3C-SiC [F-43m], Ni interstitial (Ni<sub>i</sub>), charge +1, 1 unpaired electron | DFT-PBEsol | distance from Ni to C (the nearest C among the neighbors of Ni and of its starting site): 1.93 Å | distance from Ni to C (the 2nd to 3rd nearest C among the neighbors of Ni and of its starting site): 1.95 Å | distance from Ni to C (the 4th nearest C among the neighbors of Ni and of its starting site): 2.04 Å | distance from Ni to Si (the 2 nearest Si among the neighbors of Ni and of its starting site): 2.24 Å | distance from Ni to Si (the 3rd nearest Si among the neighbors of Ni and of its starting site): 2.25 Å | distance from Ni to Si (the 4th to 6th nearest Si among the neighbors of Ni and of its starting site): 2.33 Å